First-principles data

r²SCAN on r²SCAN+rVV10 geometries gives a C atom (in C9H24HfN3O3; bonded to 3 H and N; one of 3 alike) of the adsorbed product of the step O-Hf(NEtMe)3* + O3 → O-Hf(NEtMe)2(NMeCHMe-OOOH)* (earlier: Hf(NEtMe)4 binds at O-H and loses NEtMe as HNEtMe) on hydroxylated monoclinic HfO2(-111), with 2.3 terminal OH and 2.3 bridging OH per nm² (coverage 0.76 per nm²) (remark: the product may have lower forms) a ground-state q_Bader(C) of 0.36 e, a Bader charge on C in the core-hole state, including the charge of the hole of -0.74 e, an adsorbate Bader electron gain in the core-hole state (overstates charge transfer) of 0.18 and an initial-state ΔBE(C 1s) range across like atoms (max − min) of 0.22 eV.